{"formula": "BCl12Sc7", "sg": "R3, #146", "xc": "DFT-r2SCAN", "rate of change of the band gap with pressure [meV/GPa]": -8.7, "theoretical hydrostatic deformation potential of the gap (dE_g/dlnV) [eV]": 0.29, "theoretical V(∂E_g^dir/∂V) [eV]": -0.17, "volume scaling exponent of the magnetic moment": 2.04, "bulk modulus (K) [GPa]": 32.9}
{"formula": "Ba2Sr2Bi2S", "sg": "I4/mmm", "xc": "r2SCAN+rVV10", "rate of change of the band gap with pressure [meV/GPa]": -39.1, "theoretical hydrostatic deformation potential of the gap (dE_g/dlnV) [eV]": 1.31, "theoretical V(∂E_g^dir/∂V) [eV]": 1.29, "bulk modulus (K) [GPa]": 33.6}
{"formula": "BiCa3O14Ru4", "sg": "R-3m, #166", "xc": "DFT-r2SCAN", "rate of change of the band gap with pressure [meV/GPa]": 6.9, "theoretical hydrostatic deformation potential of the gap (dE_g/dlnV) [eV]": -1.16, "theoretical V(∂E_g^dir/∂V) [eV]": -1.15, "volume scaling exponent of the magnetic moment": 0.66, "bulk modulus (K) [GPa]": 170}
{"formula": "InRuF6", "sg": "R-3", "xc": "DFT-r2SCAN", "rate of change of the band gap with pressure [meV/GPa]": -24.5, "theoretical hydrostatic deformation potential of the gap (dE_g/dlnV) [eV]": 0.77, "theoretical V(∂E_g^dir/∂V) [eV]": 0.51, "volume scaling exponent of the magnetic moment": 0.11, "bulk modulus (K) [GPa]": 31.4}
{"formula": "OS2Tb2", "sg": "P21/c, #14", "xc": "DFT-r2SCAN", "remark": "4f levels left out", "rate of change of the band gap with pressure [meV/GPa]": -16.7, "theoretical hydrostatic deformation potential of the gap (dE_g/dlnV) [eV]": 1.62, "theoretical V(∂E_g^dir/∂V) [eV]": 2.14, "bulk modulus (K) [GPa]": 97.2}
{"formula": "Sc2O2Te", "sg": "I4/mmm", "xc": "DFT-r2SCAN", "rate of change of the band gap with pressure [meV/GPa]": -0.5, "theoretical hydrostatic deformation potential of the gap (dE_g/dlnV) [eV]": 0.05, "theoretical V(∂E_g^dir/∂V) [eV]": -3.91, "bulk modulus (K) [GPa]": 95.5}
{"formula": "Ca3O7Si2", "sg": "P21/c, #14", "xc": "DFT-r2SCAN", "rate of change of the band gap with pressure [meV/GPa]": 44.1, "theoretical hydrostatic deformation potential of the gap (dE_g/dlnV) [eV]": -4.09, "theoretical V(∂E_g^dir/∂V) [eV]": -4.09, "bulk modulus (K) [GPa]": 92.6}
{"formula": "F4Ir", "sg": "P212121, #19", "xc": "DFT-r2SCAN", "rate of change of the band gap with pressure [meV/GPa]": 6.1, "theoretical hydrostatic deformation potential of the gap (dE_g/dlnV) [eV]": -0.27, "theoretical V(∂E_g^dir/∂V) [eV]": -0.27, "volume scaling exponent of the magnetic moment": 0.03, "bulk modulus (K) [GPa]": 44.5}